{"formula": "Y2Ir2Cu", "sg": "C2/c", "xc": "r²SCAN", "calculated E_gap [eV]": 0.00}
{"formula": "orthorhombic AlGa2Ca", "sg": "Cmcm, no. 63", "xc": "r²SCAN", "imaginary dielectric function ε2 (interband only) at 0.5 eV": 32, "imaginary dielectric function ε2 (interband only) at 0.75 eV": 54, "imaginary dielectric function ε2 (interband only) at 1 eV": 46, "imaginary dielectric function ε2 (interband only) at 1.25 eV": 33, "imaginary dielectric function ε2 (interband only) at 1.5 eV": 29, "imaginary dielectric function ε2 (interband only) at 2 eV": 25}
{"formula": "triclinic C30H32N2", "sg": "P-1, no. 2", "xc": "r²SCAN+rVV10", "bulk elastic modulus [GPa]": 11}
{"formula": "monoclinic SrFePO4F2", "sg": "P21/c, no. 14", "xc": "HSE06", "calculated E_gap [eV]": 3.62}
{"formula": "orthorhombic CoTe2O5", "sg": "Pbcn, no. 60", "xc": "r²SCAN+U", "C11 [GPa]": 114, "C12 [GPa]": 35.9, "C13 [GPa]": 61.5, "C22 [GPa]": 118, "C23 [GPa]": 45.8, "C33 [GPa]": 101}
{"formula": "AgIn5S8", "sg": "P-42m", "xc": "r²SCAN+rVV10", "slope of Eg versus pressure [meV/GPa]": 20.8, "calculated dE_g/d ln V [eV]": -0.70, "calculated logarithmic volume derivative of the minimum direct bandgap [eV]": -0.31, "bulk modulus of elasticity [GPa]": 33.7, "observed": "AgIn5S8 (spinel, Fd-3m): pressure slope of the gap = 47 meV/GPa (298 K, indirect gap, optical absorption)"}
{"formula": "K2Co2PaO6", "sg": "P1", "xc": "r²SCAN+U", "average electron effective mass [mₑ]": 12.00}
{"formula": "tetragonal Zn4Cu4Sc", "sg": "I4/mmm, no. 139", "xc": "r²SCAN", "mean Bader charge on scandium atoms [e]": 1.53, "mean Bader charge on copper atoms [e]": -0.41, "mean Bader charge on zinc atoms [e]": 0.02}